First-principles data

1. ZrTi$_2$N$_4$ (Cmcm, #63): DFT-r2SCAN density 5.56 g/cm³, energy above competing phases 12 meV/atom, cohesive energy 6.62 eV/atom, states at Fermi level 0.06 per eV per atom
2. NbVO$_4$F$_2$ (P1, #1): r2SCAN+rVV10 density 4.06 g/cm³, energy above competing phases 16 meV/atom, cohesive energy 6.00 eV/atom